La3TiBi5 (No. 193), r2SCAN structure by HSE (remark: without dispersion, so weakly bound layers or chains may lie too far apart) -> average Fermi velocity 7.52 ×10⁵ m/s
Li2BaSi (Pmmn), r2SCAN structure, axes a < c < b by r²SCAN + spin-orbit coupling (remark: its Fermi surface is small, so slight doping could change this greatly) -> average Fermi velocity 2.73 ×10⁵ m/s
Sr7Au3 (No. 186), r2SCAN structure by r²SCAN -> average Fermi velocity 2.81 ×10⁵ m/s
TaCoB2 (No. 62), r2SCAN structure, axes b < a < c by HSE -> average Fermi velocity 3.04 ×10⁵ m/s
Chevrel-phase SnMo6Se8, r2SCAN structure by GGA-PBEsol -> average Fermi velocity 1.98 ×10⁵ m/s
Nb5Pt3O (No. 193), r2SCAN structure by LAK -> average Fermi velocity 3.10 ×10⁵ m/s
silver(I) orthoborate (No. 155), r2SCAN structure by HSE (remark: its Fermi surface is small, so slight doping could change this greatly; the lattice has imaginary phonons at 295 K in one or more functionals) -> average Fermi velocity 3.57 ×10⁵ m/s
Nb2AlC MAX phase (P63/mmc), r2SCAN structure by LAK -> average Fermi velocity 6.31 ×10⁵ m/s
V2GaC (P63/mmc), r2SCAN structure by r²SCAN + spin-orbit coupling -> average Fermi velocity 3.81 ×10⁵ m/s
LiYCu2P2 (No. 164), r2SCAN structure by HSE (remark: its Fermi surface is small, so slight doping could change this greatly) -> average Fermi velocity 5.97 ×10⁵ m/s
La3Ni4Ga2 (No. 12), r2SCAN structure, axes b < c < a by HSE -> average Fermi velocity 3.86 ×10⁵ m/s
Pt5InAs (No. 123), r2SCAN structure by GGA-PBEsol -> average Fermi velocity 7.08 ×10⁵ m/s
D1a WNi4, r2SCAN structure by r²SCAN -> average Fermi velocity 2.69 ×10⁵ m/s
Nb2SnC MAX phase (P63/mmc), r2SCAN structure by r²SCAN + spin-orbit coupling -> average Fermi velocity 7.07 ×10⁵ m/s
ScRu3C (Pm-3m), r2SCAN structure by HSE -> average Fermi velocity 6.58 ×10⁵ m/s
filled skutterudite Co4SnSb12, r2SCAN structure by r²SCAN + spin-orbit coupling -> average Fermi velocity 4.53 ×10⁵ m/s
Lu5Si3C (No. 193), r2SCAN structure by r²SCAN + spin-orbit coupling -> average Fermi velocity 2.87 ×10⁵ m/s
MoNi3 (Pmmn), r2SCAN structure, axes a < c < b by r²SCAN + spin-orbit coupling -> average Fermi velocity 3.16 ×10⁵ m/s
LiAu3Sn4 (P63mc), r2SCAN structure by GGA-PBEsol -> average Fermi velocity 8.29 ×10⁵ m/s
Au2HfAl (No. 225), r2SCAN structure by r²SCAN (remark: the lattice has imaginary phonons at 295 K in one or more functionals) -> average Fermi velocity 9.60 ×10⁵ m/s
L12 Zr3In, r2SCAN structure by r²SCAN -> average Fermi velocity 4.26 ×10⁵ m/s
NbRuP (No. 62), r2SCAN structure, axes b < a < c by r²SCAN + spin-orbit coupling -> average Fermi velocity 3.12 ×10⁵ m/s
CsAuCl3 (No. 221), r2SCAN structure by GGA-PBEsol (remark: without dispersion, so weakly bound layers or chains may lie too far apart) -> average Fermi velocity 8.85 ×10⁵ m/s
WNiP (No. 189), r2SCAN structure by r²SCAN -> average Fermi velocity 2.68 ×10⁵ m/s
L12 ScIr3 (Pm-3m), r2SCAN structure by r²SCAN -> average Fermi velocity 5.32 ×10⁵ m/s
rhodplumsite (Rh3Pb2S2), r2SCAN structure by r²SCAN + spin-orbit coupling -> average Fermi velocity 3.34 ×10⁵ m/s
LaCu2Ge2 (No. 139), r2SCAN structure by r²SCAN -> average Fermi velocity 8.01 ×10⁵ m/s
TiP-type HfAs (No. 194), r2SCAN structure by GGA-PBEsol -> average Fermi velocity 5.06 ×10⁵ m/s
La3HfBi5 (No. 193), r2SCAN structure by r²SCAN (remark: without dispersion, so weakly bound layers or chains may lie too far apart) -> average Fermi velocity 7.50 ×10⁵ m/s
L12 TaIr3 (Pm-3m), r2SCAN structure by GGA-PBEsol -> average Fermi velocity 7.60 ×10⁵ m/s
Ti8C5 (No. 166), r2SCAN structure by LAK -> average Fermi velocity 2.77 ×10⁵ m/s
Li2Tl (No. 63), r2SCAN structure, axes a < c < b by r²SCAN + spin-orbit coupling -> average Fermi velocity 8.91 ×10⁵ m/s